Computed values

gaseous MoO2(OH)2, name: dihydroxodioxomolybdenum by binary-encounter-Bethe (BEB) theory on G0W0 levels//ωB97X-D3(BJ) (remark: not checked against measurements) → maximum total electron-impact ionization cross section 11.3 Å², peak position of the electron-impact ionization cross section 94 eV